When HfMoSi [Pnma] is calculated with r2SCAN, the DOS near E_F (about ±0.4 eV) is 0.410 states/eV per atom.